Calculated properties

Task: estimate the r2SCAN result for Sn₂Hg₂ZnSe₅ (I4̄m2).
Answer: formation enthalpy -0.26 eV/atom

Q: What does LDA give for C₁₈H₁₄O₂S₂ (P1̄) (remark: doubtful: it includes the strain energy of another functional's geometry)?
A: The formation enthalpy is -0.06 eV/atom.